DFT results

amorphous InGaZnO4 with 6.9 OH per nm², Cl atom (in Cl3Ti; bonded to Ti, and to Ga of the surface) of the adsorbed product of the step O-H* + TiCl4 → O-TiCl3* + HCl, coverage 0.86 per nm² by PBEsol ΔSCF on r2SCAN+rVV10 geometries (remark: not checked against measurements; one small patch, and a learned potential made the glass; the surface is metastable, as it has a lower form; the product may have lower forms) → core-level Cl 2p3/2 binding-energy shift (relative to Cl bonded to Ti in gaseous TiCl4) -1.97 eV
GaAs (F-43m) with Mg replacing 1.56% of the Ga atoms (3.4×10²⁰ cm⁻³), periodic array of neutral dopants, at the undoped r2SCAN lattice, no spin-orbit coupling by LAK on r2SCAN geometries (remark: the same calculation in HSE06 missed its lab check) → computed change in the band gap on doping (between the host-like band edges) -0.004 eV
breakup of surface-bound SiFI2 into surface-bound SiI2 and F fragments on (021)-oriented, Si-terminated C49 TiSi2 (crystal axes chosen so that a < c < b) by rev-vdW-DF2 (remark: this method missed its lab check; the surface itself rearranges; only an estimate, as no saddle converged) → activation barrier from the adsorbed reactant 0.59 eV
clean Cu(111) surface, surface Cu atom (bonded to 9 Cu, and to N of the adsorbate; 0.2 Å above the adsorbate-free surface's top heavy atom) beside intact adsorbed NMe3, coverage 1.14 per nm² by RPBE ΔSCF on r2SCAN+rVV10 geometries (remark: its lab check passed, but had no case like this) → core-level Cu 2p3/2 binding energy (from the Fermi level, calibrated to one measured line) 932.43 eV, core-level Cu 2p3/2 binding-energy shift (relative to the substrate's own line) -0.38 eV
regular-density glassy SiO2 (structure created by bond switching), one Ar atom, at one cell's bottleneck, in a ring of 8 Si and 8 O atoms, centred 2.03 Å from the nearest atom of the undisturbed glass, closest contact Ar to O 2.62 Å by r2SCAN+rVV10 (remark: the glass is a bond-switching model) → length of the hop over the barrier 6.1 Å, largest net move of an atom of the glass in the hop over the barrier 0.1 Å, barrier of that single hop from its shallower side (at coarser settings) 1.45 eV, barrier of that single hop from its deeper side (at coarser settings) 1.45 eV
β-Si3N4, Ge–C defect pair (Ge_{Si}–C_{Si}), charge 0, Cs symmetry, local vibrational mode: the highest of 4, mostly of atoms other than the defect's C, in a phonon gap by r²SCAN → share of the mode's kinetic energy (on an N 1.56 Å from the defect's C) 0.30, share of the mode's kinetic energy (on an N 1.54 Å from the defect's C, the higher in share of 2 such) 0.14, share of the mode's kinetic energy (on an N 1.54 Å from the defect's C, the lower in share of 2 such) 0.14, share of the mode's kinetic energy (on a nearby N, the higher in share of 2 such) 0.07, share of the mode's kinetic energy (on a nearby N, the lower in share of 2 such) 0.06, share of the mode's kinetic energy (on the defect's C) 0.03
interstitial O in amorphous In-Ga-Zn oxide (In:Ga:Zn = 2:1:2), at a site where it rests at charge 0 as a peroxide ion, with O bonded to Zn at 1.94 Å, Zn at 1.95 Å, and O bonded to Ga at 1.90 Å, Zn at 2.10 Å, Fermi level at the conduction band minimum, against ½O2 by r²SCAN (remark: a learned potential made the glass; not checked against measurements, and a related check on crystals missed; a single hole may be bound too weakly; one site in one model) → formation energy (charge -1) 0.41 eV
NiCl2 (10-14) surface, reaction Ni* + 2 Cl* + 2 CH4(g) → Ni vacancy + Ni(CH3)2(g) + 2 HCl(g) at a top Ni atom (originally bonded to 5 Cl), 1.44 nm² cell by rev-vdW-DF2//r2SCAN+rVV10 (remark: r2SCAN+rVV10 missed its lab check on which materials etch; another spin state is close in energy; its electronic state is in doubt) → overall reaction energy per atom removed 5.66 eV
TiO2 (anatase, 8 f.u.) with Ti partially replaced by 1 La and 1 Ta, lowest arrangement found, stress-free, space group P1 by r2SCAN+rVV10 (remark: not checked against measurements) → mean bond length of Ti 1.938 Å, effective coordination number of Ti 5.6, mean bond length of La 2.351 Å, effective coordination number of La 5.7, mean bond length of Ta 1.971 Å, effective coordination number of Ta 5.9
ZrO2 in the polar orthorhombic Pca2_1 structure with Y replacing 3.12% and Ga replacing 3.12% of the cations, charge-balanced by vacancies on 1.56% of the O sites, stress-free, one quasi-random Zr30YGaO63 cell by r²SCAN (remark: not checked against measurements) → Hill bulk modulus 199 GPa, Hill shear modulus 94 GPa
WOCl4 adsorbed on hydroxylated α-Al2O3(0001), with 15.3 bridging OH per nm², coverage 0.73 per nm², intact by r2SCAN+rVV10 (remark: a bond of the surface opens) → net Bader charge on the adsorbate -0.26 e, vacuum level shift on adsorption 1.44 eV
Si (Fd-3m, #227), In substituting for Si at the (111) coherent twin boundary, charge -1, relative to its site in the bulk by PBEsol on rescaled r2SCAN geometries (VASP) (remark: not checked against measurements) → site energy (1.2 Å from the fault's middle, in hexagonal stacking) -0.065 eV, site energy (2.0 Å from the fault's middle, in cubic stacking) -0.028 eV
CH2C adsorbed on Mo(111) by optB88-vdW//rev-vdW-DF2 (remark: the same calculation in rev-vdW-DF2 missed its lab check) → formation energy (against CH4(g) and H2(g)) 1.43 eV
interstitial C at the asymmetric 70° grain boundary (10 -6 -4 1)/(8 -6 -2 -9) in hcp Ru, site ranked 9 of 94 from the most stable by a learned potential, 0.99 solute atoms per nm² by RPBE (remark: not checked against measurements) → segregation energy from its most stable site in bulk Ru (negative if bound) -1.13 eV
amorphous InGaZnO_x (In/Ga/Zn molar ratio 10/1/1), O atom (bonded to 3 In and 1 Zn; 3.37 Å from the defect) at interstitial H (charge -1; as a hydroxyl; nearest metals In at 2.4 Å, In at 2.5 Å, In at 2.6 Å, In at 2.7 Å and In at 2.9 Å) by r²SCAN (remark: such values missed their lab check; a learned potential made the glass; the structure isn't a minimum in HSE06; it may ionize in a larger cell; metals trap two of the electrons, and in HSE06 such forms are almost never as stable as charge +1; includes a lasting rearrangement of the glass) → quadrupole coupling C_Q of ¹⁷O -1.74 MHz, field-gradient asymmetry η 0.33
gaseous CH3CHSSCH2CH3 by ωB97M-V//ωB97X-D3(BJ) (remark: not checked against measurements) → adiabatic electron affinity 1.48 eV
amorphous InGaZnO_x (In/Ga/Zn molar ratio 1/1/2), Zn atom (neighbours O at 1.88, 1.93 and 2.16 Å; H at 1.67 Å; nearest metal In at 3.00 Å; 1.67 Å from the defect) at interstitial H (charge -1; as H on metal; nearest metals Zn at 1.7 Å, Zn at 1.9 Å, In at 2.2 Å, Zn at 2.7 Å and Ga at 3.5 Å) by LAK on r2SCAN geometries (remark: such values missed their lab check; a learned potential made the glass; usually not the lowest form at this charge) → quadrupole coupling C_Q of ⁶⁷Zn 31.6 MHz, field-gradient asymmetry η 0.38
zinc-blende BP (F-43m), interstitial Si, neutral, 1e20 defects/cm³ by HSE06 (partly with r2SCAN force constants) + T-matrix and Boltzmann transport (remark: the same calculation in r2SCAN missed its lab check; from a small supercell, whose images affect the defect strongly) → reduction of the lattice thermal conductivity at 300 K 66 %, added thermal resistivity at 300 K 3.6 m K/kW
O vacancy with added 2 H near the interface of orthorhombic Hf0.5Zr0.5O2(100) on amorphous SiO2, 0.3 Å into the orthorhombic Hf0.5Zr0.5O2 from interface 1 by TASK (remark: one site in one model; a metastable level in HSE06; the same calculation in HSE06 missed its lab check) → transition level above valence band of orthorhombic Hf0.5Zr0.5O2 (0/-1) 4.59 eV, transition level above valence band of orthorhombic Hf0.5Zr0.5O2 (-1/-2) 4.17 eV
dissociative electron capture by gaseous AsH2(OH) to form the AsH2⁻ anion and neutral OH by r2SCAN-D4//ωB97X-D3(BJ) (remark: not checked against measurements) → thermochemical threshold energy at 0 K 1.96 eV
the gas-phase ion-pair formation e⁻ + Ru(EtCp)Et(CO)2 → Ru(EtCp)Et(CO)⁻ (rearranged) + CO⁺ + e⁻ by ωB97M-V//ωB97X-D3(BJ) (remark: not checked against measurements) → thermochemical threshold energy at 0 K 14.91 eV
MgO (Fm-3m), Hf on Mg's site, charge +2 by HSE06 → on-site force constant of Hf (in any direction) 29.5 eV/Å²
reaction SiI* + H* → HI* + Si* on Si-terminated Mo5Si3(110) by RPBE//rev-vdW-DF2 → activation barrier from the separately adsorbed reactants 1.91 eV
S vacancy filled by NH in a freestanding 2H-MoS2 monolayer by r2SCAN+rVV10 (remark: a lower bound, as the guest's own compounds aren't counted; not checked against measurements) → formation energy when neutral (Mo-rich, with N from N2 gas and H from H2 gas) -1.31 eV, formation energy when neutral (S-rich, with N from N2 gas and H from H2 gas) 0.08 eV
a free-standing (100) film of 6 cation layers cut from monoclinic (P21/c) Hf0.5Zr0.5O2, Hf and Zr in alternate planes, 2×1 cell, bare by r2SCAN+rVV10 (remark: not checked against measurements) → mean cation Bader charge in cation layer 1 (counted from the surface, mean of both faces) 2.57 e, mean cation Bader charge in cation layer 2 (counted from the surface, mean of both faces) 2.65 e, mean cation Bader charge in cation layer 3 (counted from the surface, mean of both faces) 2.66 e
wurtzite AlN(0001) film sandwiched between two Cr(110) electrodes under short-circuit boundary conditions, 8 cation planes thick, bcc Cr strained to fit the film, abrupt single-domain model, planes counted from the interface that the polarization points away from by r2SCAN+rVV10 (remark: not checked against measurements) → out-of-plane polar cation-anion offset in cation plane 7 0.60 Å, out-of-plane polar cation-anion offset in cation plane 8 0.64 Å
Mn at the Cu(111)/h-BN interface (coherent, 2 BN layers), one solute atom per 0.66 nm², matched at 1:1 surface cells, rotated by 0°, BN strained by 0.7% and 0.7% by r2SCAN+rVV10 (remark: not checked against measurements; an idealized interface, with no sites tried inside the BN; includes a transfer of charge that parted faces wouldn't have) → free-surface segregation energy from a substitutional site in bulk Cu (negative if bound) (solute on the BN fracture surface) 3.24 eV
gas-phase reaction RhCl3 + SiH4 → RhHCl2 + SiH3Cl by PBE0-D3(BJ) (remark: not checked against measurements; a ground state's spin is unsure; the reactants first form a complex; the products need a change of spin; a lower saddle may have been missed; oxidative addition wasn't searched) → activation enthalpy at 298 K (one step, from separated reactants) -60.7 kJ/mol, activation entropy at 298 K and 1 bar (one step, from separated reactants) -157 J/(mol K)
AlN(10-10), with one NH2 on each top Al and one H on each top N, band of the symmetric N-H stretch of weakly hydrogen-bonded NH2 bonded to Al and Hf (one mode per cell) at the reacting site after the step N-H* + Hf(NEtMe)4 → N-Hf(NEtMe)3* + HNEtMe, 0.9 nm² cell by r2SCAN+rVV10 (remark: the product may have lower forms) → mean length of the stretching bonds 1.022 Å, hydrogen-bond length from H to N 2.24 Å
a-HfO2 (6.7 OH/nm²), reaction [C4H10O3P]H* + Hf(NMe2)4 → [C4H10O3P]Hf(NMe2)3* + HNMe2 (Hf(NMe2)4 = tetrakis(dimethylamido)hafnium) at a full inhibitor layer of butylphosphonic acid (bound by BuPO3H2 + OH* → PC4H10O3* + H2O; 3.3 per nm²), 1.19 nm² cell, gas at 10 Pa by transition-state theory on rev-vdW-DF2//r2SCAN+rVV10 (remark: not checked against measurements; from a constrained structure, not a true saddle; one patch of a glass that a learned potential made; the separated products may be too high; the top may be a constrained point on the way into the layer; with estimated vibrations) → log10 of the net rate per site in s⁻¹, ignoring competing reactions (150 °C) -5.6, log10 of the net rate per site in s⁻¹, ignoring competing reactions (250 °C) -6.0, log10 of the net rate per site in s⁻¹, ignoring competing reactions (350 °C) -6.3
the transition state in the aqueous cleavage of the Si-Si bond of SiH3-SiH3 (a cluster model of silicon) by HF with HCl, 3 further explicit waters, etchant at 1 mol/L, its parts already together, direct path with no adduct; at this point: Si-F forms, Si-Si breaks and 2 H transfers by ωB97M-V/SMD//B3LYP-D4 → Si-Si Wiberg bond order (bond to the leaving group) 0.61, intrinsic atomic orbital charge on the central Si 0.77 e, intrinsic atomic orbital charge on the leaving Si 0.10 e, Si-F Wiberg bond order (forming bond) 0.37
rutile MgF2 (P42/mnm), P on F's site by DD-RSH-CAM → emission width at 300 K (electron capture at charge +3) 0.92 eV